Computed values

Formula  Symmetry  Functional  Result
FeAg2TeO6  R-3  r2SCAN+U  site moments (Ag) 0.22 μB; site moments (Fe) 4.04 μB; site moments (O) 0.19 μB
MnCu2PbCl8  P-1  r2SCAN+U+rVV10  site moments (Cu) -0.38 μB; site moments (Mn) 3.91 μB